DFT results

- Ag at the Σ5 (001) twist grain boundary in fcc Rh, substituting for Rh, 1.38 solute atoms per nm²: r2SCAN nearest-neighbour Ag–Rh spacing (minimum) 2.78 Å, Bader partial charge on the Ag solute 0.07 e, dilation normal to the GB plane relative to the clean GB 0.02 Å